crystal & case & functional & remark & bond length B-F [Å] & bond length B-C (to the surface) [Å] & height above the adsorbate-free surface's top heavy atom [Å] \\
\hline
silicon (111) surface with one CH3 bonded to every outermost atom & B atom (in BF2; bonded to 2 F, and to C of the surface) of reacted BF3 (split into CH3BF2 (with CH3 from the slab, with no bond to the surface) and F (on Si)), adsorbed at an areal density of 0.87/nm² & r²SCAN+rVV10 & other products may be lower & 1.33 & 1.55 & 2.3 \\